First-principles data

antifluorite potassium sulfide, P = 2 GPa
functional: GGA-PBEsol
shear modulus (Hill average): 10.08 GPa
Young's modulus (Hill average): 27.13 GPa
elastic constant C11: 44.61 GPa
elastic constant C12: 21.59 GPa
elastic constant C44: 9.23 GPa